Simulation summary

According to DFT (r2SCAN), In1 Mg5 (space group #155) has an electrical resistivity due to phonon scattering at 300 K along the least resistive direction of 6.73 uOhm cm.
At the DFT-PBEsol level, Al2 Ge2 Y1 (space group #164) shows an electrical resistivity due to phonon scattering at 300 K along the least resistive direction of 11.72 uOhm cm, a resistivity anisotropy ρ_max/ρ_min of 8.09, a Ziman resistivity ρe-ph at T = 77 K of 2.64 uOhm cm, a phonon-limited (1/ρ)(dρ/dT) at T = 300 K of 0.37 % per K, an electron mean free time in the Drude model at 300 K of 13.2 fs and a Drude plasma frequency ωp from PBEsol of 4.74 eV.
According to DFT (r2SCAN), Cd1 Li1 Pd2 (space group #123) has an electrical resistivity due to phonon scattering at 300 K along the least resistive direction of 3.36 uOhm cm, a resistivity anisotropy ρ_max/ρ_min of 1.38, a r2SCAN electron-phonon resistivity at 77 K in the Ziman approximation of 0.74 uOhm cm, a temperature coefficient of resistivity (TCR) due to electron-phonon scattering at 300 K, calculated with r2SCAN of 0.359 % per K, an electron transport lifetime τtr at 300 K (Drude model, r2SCAN) of 27.0 fs and an unscreened plasma frequency ωp from the r²SCAN functional of 6.64 eV.
According to DFT-PBEsol, rock-salt thorium nitride (space group #225) has an electrical resistivity due to phonon scattering at 300 K along the least resistive direction of 12.20 uOhm cm, a resistivity anisotropy ρ_max/ρ_min of 1.00, a Ziman resistivity ρe-ph at T = 77 K of 1.28 uOhm cm, a phonon-limited (1/ρ)(dρ/dT) at T = 300 K of 0.41 % per K, an electron mean free time in the Drude model at 300 K of 9.0 fs and a Drude plasma frequency ωp from PBEsol of 6.67 eV.
At the DFT-PBEsol level, Cs1 Cu4 P2 (space group #65) shows an electrical resistivity due to phonon scattering at 300 K along the least resistive direction of 14.59 uOhm cm, a resistivity anisotropy ρ_max/ρ_min of 14.91, a Ziman resistivity ρe-ph at T = 77 K of 4.14 uOhm cm, a phonon-limited (1/ρ)(dρ/dT) at T = 300 K of 0.36 % per K, an electron mean free time in the Drude model at 300 K of 11.4 fs and a Drude plasma frequency ωp from PBEsol of 4.26 eV.
At the DFT-PBEsol level, Al4 Ga1 Ni2 Sc1 (space group #139) shows an electrical resistivity due to phonon scattering at 300 K along the least resistive direction of 8.89 uOhm cm, a resistivity anisotropy ρ_max/ρ_min of 1.99, a Ziman resistivity ρe-ph at T = 77 K of 1.35 uOhm cm, a phonon-limited (1/ρ)(dρ/dT) at T = 300 K of 0.38 % per K, an electron mean free time in the Drude model at 300 K of 17.0 fs and a Drude plasma frequency ωp from PBEsol of 5.20 eV.
According to DFT-PBEsol, antifluorite diberyllium boride (space group #225) has an electrical resistivity due to phonon scattering at 300 K along the least resistive direction of 4.77 uOhm cm, a resistivity anisotropy ρ_max/ρ_min of 1.00, a Ziman resistivity ρe-ph at T = 77 K of 0.07 uOhm cm, a phonon-limited (1/ρ)(dρ/dT) at T = 300 K of 0.61 % per K, an electron mean free time in the Drude model at 300 K of 12.8 fs and a Drude plasma frequency ωp from PBEsol of 8.96 eV.
According to DFT-PBEsol, Ag5 Pd4 Pr1 (space group #123) has an electrical resistivity due to phonon scattering at 300 K along the least resistive direction of 7.24 uOhm cm, a resistivity anisotropy ρ_max/ρ_min of 2.67, a Ziman resistivity ρe-ph at T = 77 K of 1.72 uOhm cm, a phonon-limited (1/ρ)(dρ/dT) at T = 300 K of 0.35 % per K, an electron mean free time in the Drude model at 300 K of 32.3 fs and a Drude plasma frequency ωp from PBEsol of 4.07 eV.
According to DFT-PBEsol, Ca1 Ga2 Zn2 (space group #139) has an electrical resistivity due to phonon scattering at 300 K along the least resistive direction of 9.39 uOhm cm, a resistivity anisotropy ρ_max/ρ_min of 1.42 and an electrical resistivity of a square nanowire 8 nm wide at 300 K of 21.0 uOhm cm.
At the DFT (r2SCAN) level, β-thorium disilicide shows an electrical resistivity due to phonon scattering at 300 K along the least resistive direction of 12.41 uOhm cm, a resistivity anisotropy ρ_max/ρ_min of 1.83, a r2SCAN electron-phonon resistivity at 77 K in the Ziman approximation of 1.93 uOhm cm, a temperature coefficient of resistivity (TCR) due to electron-phonon scattering at 300 K, calculated with r2SCAN of 0.392 % per K, an electron transport lifetime τtr at 300 K (Drude model, r2SCAN) of 11.1 fs and an unscreened plasma frequency ωp from the r²SCAN functional of 5.49 eV.
According to DFT-PBEsol, antiperovskite Sc₃SnC has an electrical resistivity due to phonon scattering at 300 K along the least resistive direction of 23.15 uOhm cm, a resistivity anisotropy ρ_max/ρ_min of 1.00 and an electrical resistivity of a square nanowire 8 nm wide at 300 K of 54.7 uOhm cm.
At the DFT-PBEsol level, Ir1 Li2 Pt1 (space group #187) shows an electrical resistivity due to phonon scattering at 300 K along the least resistive direction of 5.01 uOhm cm, a resistivity anisotropy ρ_max/ρ_min of 61.58 and an electrical resistivity of a square nanowire 8 nm wide at 300 K of 9.1 uOhm cm.
At the DFT-PBEsol level, La2YbTh2 (space group R-3m) shows an electrical resistivity due to phonon scattering at 300 K along the least resistive direction of 48.13 uOhm cm, a resistivity anisotropy ρ_max/ρ_min of 1.12, a Ziman resistivity ρe-ph at T = 77 K of 11.29 uOhm cm, a phonon-limited (1/ρ)(dρ/dT) at T = 300 K of 0.34 % per K, an electron mean free time in the Drude model at 300 K of 7.6 fs and a Drude plasma frequency ωp from PBEsol of 3.60 eV.
According to DFT-PBEsol, Ca1 Cd1 Tl1 Y1 (space group #216) has an electrical resistivity due to phonon scattering at 300 K along the least resistive direction of 18.02 uOhm cm, a resistivity anisotropy ρ_max/ρ_min of 1.00, a Ziman resistivity ρe-ph at T = 77 K of 3.67 uOhm cm, a phonon-limited (1/ρ)(dρ/dT) at T = 300 K of 0.346 % per K, an electron mean free time in the Drude model at 300 K of 18.3 fs and a Drude plasma frequency ωp from PBEsol of 3.85 eV.
According to DFT-PBEsol, Fe6 Si1 Ti1 (space group #123) has an electrical resistivity due to phonon scattering at 300 K along the least resistive direction of 30.66 uOhm cm, an average current spin polarisation with electron–phonon scattering alone of 3 %, an absolute value of the average spin polarisation of the phonon-limited current of 3 % and a maximum current spin polarization in any direction (electron–phonon scattering only) of 15 %.
According to DFT (r2SCAN), Al2 Ga2 Na1 (space group #139) has an electrical resistivity due to phonon scattering at 300 K along the least resistive direction of 6.65 uOhm cm, a resistivity anisotropy ρ_max/ρ_min of 4.06, a r2SCAN electron-phonon resistivity at 77 K in the Ziman approximation of 1.15 uOhm cm, a temperature coefficient of resistivity (TCR) due to electron-phonon scattering at 300 K, calculated with r2SCAN of 0.38 % per K, an electron transport lifetime τtr at 300 K (Drude model, r2SCAN) of 20.3 fs and an unscreened plasma frequency ωp from the r²SCAN functional of 5.21 eV.